Simulation summary

monoclinic ordered MgZr0.5Ti0.5O3 (space group C2/m) was studied in r2SCAN, where its reciprocal of the direction-averaged inverse hole effective mass equals 1.123 m_0.

tetragonal ordered Li0.5Rb0.5NaS (space group P4mm) was studied in SOGGA11 (remark: doubtful), where its reciprocal of the direction-averaged inverse hole effective mass equals 1.580 m_0.

Within AM05, Ba2SrBr6 (space group P-62m) is found to have a reciprocal of the direction-averaged inverse hole effective mass of 0.990 m_0.

Within PBEsol, trigonal Ca5MgTe6 (space group P31m) is found to have a reciprocal of the direction-averaged inverse hole effective mass of 0.323 m_0, a G_VRH of 7.68 GPa, an E_VRH of 21.32 GPa, a maximum phonon frequency at Γ (simulation cell) of 209.6 cm^-1 and a νH of 0.388.

K4TeSe (space group P4/mmm) was studied in vdW-DF-cx (remark: doubtful), where its reciprocal of the direction-averaged inverse hole effective mass equals 2.362 m_0.

tetragonal BaScF5 (space group P4/mmm) was studied in LDA (remark: doubtful), where its reciprocal of the direction-averaged inverse hole effective mass equals 1.914 m_0.

tetragonal ordered Mg0.5Hg0.5C2N2S2 (space group I-4) was studied in r2SCAN (remark: doubtful), where its reciprocal of the direction-averaged inverse hole effective mass equals 3.063 m_0.

Within mBEEF, tetragonal SrCa2NAs (space group P4/mmm) is found to have a reciprocal of the direction-averaged inverse hole effective mass of 0.270 m_0.

Within HSE06, cubic LiYAuIn (space group F-43m) (remark: doubtful: the gap is so narrow that the bands may be inverted) is found to have a reciprocal of the direction-averaged inverse hole effective mass of 0.233 m_0.

monoclinic ordered K0.5Na0.5InI0.5Br1.5 (space group Pm) was studied in TASK, where its reciprocal of the direction-averaged inverse hole effective mass equals 1.272 m_0.

Within r²SCAN+D3(BJ)-ATM, InGa2Al3P6 (space group P3m1) is found to have a reciprocal of the direction-averaged inverse hole effective mass of 0.393 m_0.

Within mTASK, trigonal InAl5As4Sb2 (space group P3m1) is found to have a reciprocal of the direction-averaged inverse hole effective mass of 0.257 m_0.

tetragonal Ca4PTe2Cl (space group I4/mmm) was studied in PBEsol, where its reciprocal of the direction-averaged inverse hole effective mass equals 0.700 m_0, its G_VRH equals 23.86 GPa, its E_VRH equals 59.43 GPa, its elastic modulus C11 equals 97.88 GPa and its elastic modulus C12 equals 17.34 GPa.

Within r2SCAN, Sr3Al2As3P (space group C2) is found to have a reciprocal of the direction-averaged inverse hole effective mass of 0.352 m_0, a maximum phonon frequency at Γ (simulation cell) of 388.8 cm^-1 and an energy relative to the composition-weighted average of Sr3Al2P4 and Sr3Al2As4 in their C2/c forms of -6.806 meV atom⁻¹.

Within PBEsol, rhombohedral In3Ga3AlP7 (space group R3m) is found to have a reciprocal of the direction-averaged inverse hole effective mass of 0.237 m_0.

tetragonal BeZn3S4 (space group I-42m) was studied in r2SCAN, where its reciprocal of the direction-averaged inverse hole effective mass equals 0.449 m_0 and its maximum phonon frequency at Γ (simulation cell) equals 514.7 cm^-1.

Within r²SCAN+rVV10, monoclinic ordered Cd0.2Zn0.8S0.4Te0.6 (space group Cm) (remark: doubtful) is found to have a reciprocal of the direction-averaged inverse hole effective mass of 0.265 m_0.

orthorhombic Li4CuNBr2 (space group Immm) was studied in HISS (remark: doubtful), where its reciprocal of the direction-averaged inverse hole effective mass equals 1.214 m_0.

orthorhombic strontium aluminate (SrAl2O4) (space group Ama2) was studied in PBEsol (remark: doubtful), where its reciprocal of the direction-averaged inverse hole effective mass equals 1.969 m_0.

tetragonal Cu2InBSe4 (space group I-4) was studied in PBEsol, where its reciprocal of the direction-averaged inverse hole effective mass equals 0.187 m_0, its G_VRH equals 31.50 GPa, its E_VRH equals 83.28 GPa, its elastic modulus C11 equals 105.1 GPa and its elastic modulus C12 equals 61.23 GPa.

orthorhombic NaAgTe (space group Cmme) was studied in PBEsol, where its reciprocal of the direction-averaged inverse hole effective mass equals 0.798 m_0, its G_VRH equals 6.46 GPa, its E_VRH equals 17.29 GPa, its νH equals 0.339 and its speed of sound (longitudinal, polycrystalline) equals 2.379 km s⁻¹.

Within PBEsol, monoclinic AgHfPO5 (space group C2/c) (remark: doubtful) is found to have a reciprocal of the direction-averaged inverse hole effective mass of 3.635 m_0.

orthorhombic In3P2As (space group Imm2) was studied in PBEsol (remark: doubtful: the gap is so narrow that the bands may be inverted), where its reciprocal of the direction-averaged inverse hole effective mass equals 0.055 m_0.

tetragonal RbCa4P2As (space group P4/mmm) was studied in LDA, where its reciprocal of the direction-averaged inverse hole effective mass equals 0.399 m_0.